Computed values

Task: estimate the MACE-MPA-0 (machine-learned potential) result for BiRuO<sub>3</sub> in R3c, #161 (+2.4% strain along the [0001] axis, no transverse cell relaxation).
Answer: energy relative to the unstrained structure 2.630 meV per atom and σ (uniaxial, tension positive) 2.732 GPa

Q: What does DFT (PBE) give for InAlPAs in P3m1 (+3% uniaxial strain along [11-20])?
A: The energy relative to the unstrained structure is 5.904 meV per atom and the σ (uniaxial, tension positive) is 2.515 GPa.

Task: estimate the RPBE result for B2 RbCl (+2.4% axial strain in the [110] direction).
Answer: energy relative to the unstrained structure 0.610 meV per atom and σ (uniaxial, tension positive) 0.184 GPa

Task: estimate the PET-MAD-S 1.6 (machine-learned potential) result for TaNbC<sub>2</sub> in P-6, #174 (+2.4% biaxial strain parallel to (0001), zero out-of-plane strain).
Answer: energy relative to the unstrained structure 25.73 meV per atom and average in-plane stress (σ<sub>xx</sub> + σ<sub>yy</sub>)/2 (tensile > 0) 13.56 GPa